Calculations on W on Si's site in 3C-SiC (F-43m) (charge +1, 1 unpaired electron, no free-carrier scattering, 1e20 defects/cm³) with r2SCAN + T-matrix and Boltzmann transport (remark: this method missed its lab check on dopants that give free carriers; the defect's scattering is probably a little low; leaves out scattering by the defect's spin or reorientation; the force constants are rough) yield a phonon thermal conductivity degradation (T = 300 K) of 70 % and an additional thermal resistivity at 300 K of 4.7 m K/kW.
Calculations on the Ta interstitial (Ta_i) in wurtzite GaN (charge state +3, free-carrier scattering neglected, defect concentration 1 × 10²⁰ cm⁻³, directionally averaged) with HSE06 (partly with r2SCAN force constants) + T-matrix and Boltzmann transport (remark: the same calculation in r2SCAN missed its lab check on dopants that give free carriers; the defect's scattering is probably a little low; rough, as a distortion around the defect is nearly unstable) yield a phonon thermal conductivity degradation (T = 300 K) of 82 % and an additional thermal resistivity at 300 K of 19 m K/kW.
With PBEsol (partly with r2SCAN force constants) + T-matrix and Boltzmann transport, we obtain for Sb on Te's site in ZnTe (F-43m) (charge -1, no free-carrier scattering, 1e20 defects/cm³) (remark: the same calculation in r2SCAN missed its lab check on dopants that give free carriers; the defect's scattering is probably a little low; the change in the bonds probably reaches beyond the atoms calculated) a phonon thermal conductivity degradation (T = 300 K) of 5.8 % and an additional thermal resistivity at 300 K of 2.8 m K/kW.